Within LAK on r2SCAN geometries, a Ga atom (bonded to 4 O; 3.06 Å from the defect) at an O vacancy (charge +2; the missing O was bonded to 1 Ga and 2 Zn; nearest metals Zn at 2.5 Å, Zn at 2.5 Å, Ga at 2.8 Å, Ga at 3.1 Å and Ga at 3.4 Å) in amorphous ternary oxide containing gallium and zinc in a mole ratio of 1 to 1 (remark: such values missed their lab check; a learned potential made the glass; includes a lasting rearrangement of the glass) is found to have a ⁷¹Ga NMR quadrupolar coupling parameter C_Q of -18.4 MHz.
Within HSE06 on r2SCAN geometries, a Ga atom (bonded to 6 O; 3.85 Å from the defect) at an O vacancy holding one H (charge -1; as H on metal; the missing O was bonded to 2 In and 1 Ga; nearest metals In at 1.6 Å, Ga at 1.8 Å, In at 2.5 Å, Ga at 3.1 Å and Ga at 3.3 Å) in amorphous In-Ga oxide (In:Ga = 1:2) (remark: such values missed their lab check; a learned potential made the glass; metals trap two of the electrons, and in HSE06 such forms are almost never as stable as charge +1) is found to have a ⁷¹Ga NMR quadrupolar coupling parameter C_Q of 15.9 MHz.